Calculated properties

- a-Si3N4 with 4.3 NH2/nm² and 4.3 NH/nm², MoO2Cl2 adsorbed on a full inhibitor layer of octylphosphonic acid (bound by OctPO3H2 + NH2* → PC8H18O3* + NH3; 4.3 per nm²), less one molecule per cell,, 1.16 nm² of surface per supercell: transition-state theory on HSE06-D3(BJ)//r²SCAN+rVV10 (remark: not checked against measurements; one patch of a glass that a learned potential made; the reference layer relaxed to a lower form; the slab has a lower form; with estimated vibrations) log10 of the rate constant of molecular desorption in s⁻¹ (250 °C) 11.9, log10 of the rate constant of molecular desorption in s⁻¹ (400 °C) 12.9
- amorphous HfO2 with 6.7 OH per nm², reaction O-[C6H12BO2]* + Hf(NMe2)4 → O-Hf(NMe2)3* + [C6H12BO2]NMe2 (Hf(NMe2)4 = tetrakis(dimethylamido)hafnium) at a full inhibitor layer of pinacolborane (bound by HBpin + H* → BC6H12O2* + H2; 3.3 per nm²), 1.19 nm² cell, gas at 10 Pa: transition-state theory on ωB97M-V//r²SCAN+rVV10 (remark: not checked against measurements; from a constrained structure, not a true saddle; one patch of a glass that a learned potential made; the final products' energy is unknown; with estimated vibrations) log10 of the net rate per site in s⁻¹, ignoring competing reactions (150 °C) -74.8, log10 of the net rate per site in s⁻¹, ignoring competing reactions (250 °C) -62.0, log10 of the net rate per site in s⁻¹, ignoring competing reactions (350 °C) -53.3
- bare W(110), reaction CH3S* + H2 → MeSH + H* at a full inhibitor layer of methanethiol (bound by MeSH → CH3S* + ½ H2; 8.1 per nm²), 1.48 nm² cell: RPBE//r²SCAN+rVV10 (remark: r2SCAN+rVV10 missed its lab check on layers' densities and losses) reaction energy (from the separated reactants to the adsorbed products) 0.97 eV, reaction energy (from the separated reactants to the separated products) -0.41 eV, desorption energy of the gaseous product -1.38 eV
- bare TiN(100), reaction [C6H6N]* + Mo(MeCp)(CO)2(NO) → [C6H6N]Mo(MeCp)(CO)(NO)* + CO (Mo(MeCp)(CO)2(NO) = dicarbonyl(methylcyclopentadienyl)(nitrosyl)molybdenum) at a full inhibitor layer of aniline (bound by aniline → C6H6N* + ½ H2; 4.5 per nm²), less one molecule per cell,, 1.78 nm² cell: optB88-vdW//r²SCAN+rVV10 (remark: not checked against measurements) reaction energy (from the separated reactants to the adsorbed products) 0.65 eV, reaction energy (from the separated reactants to the separated products) 0.81 eV
- hydroxylated wurtzite ZnO(0001), with 5.6 bridging OH per nm², reaction O-H* + Ru(EtCp)2 → O-Ru(EtCp)* + EtCpH (Ru(EtCp)2 = bis(ethylcyclopentadienyl)ruthenium) at a full inhibitor layer of butanethiol (bound by BuSH + OH* → C4H9S* + H2O; 5.5 per nm²), less one molecule per cell,, 1.44 nm² cell, gas at 10 Pa: transition-state theory on HSE06-D3(BJ)//r²SCAN+rVV10 (remark: not checked against measurements; from a constrained structure, not a true saddle; the polar slab has an unscreened field; with estimated vibrations) Arrhenius activation energy of the reaction from the adsorbed state (250 °C) 4.72 eV, log10 of the rate constant of the reaction from the adsorbed state in s⁻¹ (250 °C) -32.6, log10 of the reaction probability per collision (250 °C) -46.5
- GaN(0001) with 3/4 ML OH and 1/4 ML H2O on the top-layer Ga atoms, reaction O-H* + MoCl5 → O-MoCl4* + HCl, surface cell area 1.05 nm², p = 10 Pa: transition-state theory on r²SCAN+rVV10 (remark: this method missed its lab check on sticking probabilities; a higher saddle may lie on the way; a lower, reacted state exists; includes a surface proton's move; other bonds change too; the polar slab has an unscreened field; the slab has a lower form) Arrhenius activation energy of the reaction from the adsorbed state (250 °C) 1.13 eV, log10 of the prefactor of the reaction from the adsorbed state in s⁻¹ (250 °C) 12.5, log10 of the rate constant of the reaction from the adsorbed state in s⁻¹ (250 °C) 1.6
- α-cristobalite SiO2(101) with 4.9 single silanols per nm², reaction O-H* + Ru(PhEt)(Et-chd) → O-Ru(PhEt)(Et-chd·H)* (Ru(PhEt)(Et-chd) = (1-ethyl-1,4-cyclohexadiene)(ethylbenzene)ruthenium), 1.63 nm² cell: rev-vdW-DF2//r²SCAN+rVV10 (remark: r2SCAN+rVV10 missed its lab check on barriers; a lower path may exist) activation barrier (from the adsorbed state) 0.96 eV, transition-state energy (relative to the separated reactants) 0.12 eV
- bare ruthenium(0001), reaction Si(OH)(OtBu)3 → C12H27O4Si* + H* (by O-H scission; Si(OH)(OtBu)3 = tris(tert-butoxy)(hydroxy)silane) at a full inhibitor layer of (dimethylamino)trimethylsilane (bound by SiMe3(NMe2) → SiC5H14N* + ½ H2; 1.9 per nm²), less one molecule per cell,, 1.57 nm² of surface per supercell: r²SCAN+rVV10 (remark: not checked against measurements) reaction energy (from the separated reactants to the adsorbed products) -1.49 eV